{"formula": "tetragonal Zn3P2", "xc": "GGA-PBEsol", "lattice parameter a [Å]": 7.975, "c-axis lattice parameter [Å]": 11.246, "experiment": "a = 8.097, c = 11.45 Å (tetragonal)"}